First-principles data

- KNO [P-1]: r2SCANh computed bandgap energy 3.7 eV
- LiBeSb (lithium beryllium antimonide) [P63mc]: r2SCAN+rVV10 computed bandgap energy 1.1 eV
- Tb2S3 (terbium sulfide) [Cmcm]: r2SCAN (remark: 4f levels left out) computed bandgap energy 1.1 eV
- Lu3RhO6 [R3]: HSE06 computed bandgap energy 3.9 eV
- Pt3P4S4 [R3]: HSE06 computed bandgap energy 0.1 eV
- Li2AgVS4 (lithium silver vanadium sulfide) [P-42m]: r2SCAN computed bandgap energy 1.6 eV
- CdPtF6 (cadmium platinum fluoride) [R-3]: r2SCAN computed bandgap energy 2.8 eV
- Ta2Be10C7 [P-3m1]: r2SCAN+rVV10 computed bandgap energy 0.0 eV
- Fe3B [I-42m]: PBE computed bandgap energy 0.0 eV
- Mg(OH)2 [Fdd2]: rVV10 computed bandgap energy 4.8 eV
- Zr2CCl2 [P-3m1]: r2SCAN+rVV10 computed bandgap energy 0.0 eV
- Tl3TaS4 (thallium tantalum sulfide) [Pmn21]: HSE06 computed bandgap energy 2.7 eV [lab value: Tl3TaS4 (I-43m): optical gap 2.6 eV (optical transmittance edge)]
- Cs2Be2PtSe4 [Cmc21]: HSE06 computed bandgap energy 2.5 eV
- Cs2Se (cesium selenide) [P42/mnm]: HSE06 computed bandgap energy 1.8 eV
- Rb3TlF6 (rubidium thallium fluoride) [P21/c]: HSE06 computed bandgap energy 5.7 eV
- K2CuAlSb2 (potassium copper aluminum antimonide) [Ibam]: r2SCAN computed bandgap energy 0.0 eV
- LiAsTeSe [Cm]: r2SCAN computed bandgap energy 0.3 eV
- ordered Rb0.5Li0.5F [C2/c]: r2SCAN0 computed bandgap energy 9.9 eV
- MnSO3F2 [Cc]: r2SCAN+U computed bandgap energy 4.3 eV
- ReSiO4 [Cmcm]: HSE06 computed bandgap energy 2.1 eV
- Cs2KSbF6 [P4/nmm]: HSE06 computed bandgap energy 5.8 eV
- KNbB2O6 [Pmn21]: HSE06 computed bandgap energy 4.9 eV
- SrCrO3 (strontium chromium oxide) [P4/mmm]: r2SCAN computed bandgap energy 0.0 eV
- Al3CrO6 (aluminum chromium oxide) [R32]: r2SCAN+U computed bandgap energy 4.0 eV